DFT results

According to ωB97M-V//PBE0-D3(BJ), the gas-phase reaction Sb(SMe)3 → Sb(SMe)2 + SMe (remark: not checked against measurements) has a bond dissociation enthalpy at 298 K of 234.7 kJ/mol, a G(products) − G(reactants) at 298 K and 1 bar of 186 kJ/mol, a G(products) − G(reactants) at 500 K and 1 bar of 151 kJ/mol and a G(products) − G(reactants) at 700 K and 1 bar of 116 kJ/mol.

At the rev-vdW-DF2 level, the surface reaction Mo(C6H6)(CO)3_ads → Mo(C6H6)(CO)2_ads + CO_ads on Mo(110) with an O precoverage of 11.4 × 10¹⁴ atoms/cm² (simulation cell of 1.75 nm² in the surface plane) (remark: the layer has a lower arrangement that the search missed; the layer rearranges into a higher form than its reference, and a lower one may exist) shows a TS Mo···C distance (bond cleavage) of 2.47 angstrom, a magnitude of the TS imaginary frequency with the slab atoms held fixed of 34 cm^-1, a net adsorbate charge at the transition state from Bader analysis of -1.59 e and a ZPVE correction to the forward barrier height of -0.02 eV.

At the r2SCAN+rVV10 level, single Na atom on freestanding 1H-phase WS2 monolayer with both S atoms removed from each of two neighbouring columns (remark: not checked against measurements) shows a barrier to cross the sheet from its landing position of 4.70 eV.

According to r²SCAN, an O atom (bonded to 3 Ga; 2.90 Å from the defect) at an O vacancy holding one H (charge +1; as H on metal; the missing O was bonded to 3 Ga; nearest metals Ga at 1.9 Å, Ga at 2.2 Å, Ga at 2.3 Å, Ga at 3.3 Å and Ga at 3.7 Å) in amorphous Ga2O3 (remark: such values missed their lab check; a learned potential made the glass) has a C_Q(¹⁷O) of 4.92 MHz and a ηQ of 0.57.